Within r2SCAN+rVV10, BaAg₂GeSe₄ (I222, no. 23) is found to have a rate of change of the top mode's frequency with pressure of 5.2 cm-1/GPa, a mode Grüneisen parameter γ of the highest optical phonon of 0.70, a minimum mode Grüneisen parameter for frequencies at or above 50 cm-1 of -0.8 and an elastic bulk modulus of 37 GPa.
Within r2SCAN+rVV10, AgScZrSe₄ (Imma, no. 74) (at T = 300 K) is found to have a phonon frequency below which 50% of the heat is carried for a grain size of 100 nm of 37 cm^-1 and a phonon frequency below which 90% of the heat is carried for a grain size of 100 nm of 180 cm^-1.